First-principles data

Formula & Symmetry & Functional & Formation energy per atom [eV atom⁻¹] \\
\hline
KNbN2 & I-42d & B3LYP & -1.0 \\
SrPd$_{3}$Ga$_{2}$ & P6/mmm & DFT-r2SCAN & -0.8 \\
H2B2P2O7 & C2 & DFT-r2SCAN & -2.0 \\
Cd$_{4}$BeS$_{5}$ & I$\bar{4}$ & DFT-HSE06 & -0.8 \\